Compound	Symmetry	System	Theory	Net spin on all the La atoms [electrons]	Net spin on all the N atoms [electrons]	Net spin on all the O atoms [electrons]	Net spin on all the Sr atoms [electrons]
hexagonal lanthana	No. 164	Sr on the La site neighboring N on the O site, S = 1/2 center of charge +3 and roughly C1 symmetry, on the O site coordinated by 4 La at 2.39 Å on average	r2SCAN on HSE06 geometries	0.02	0.56	0.41	0.00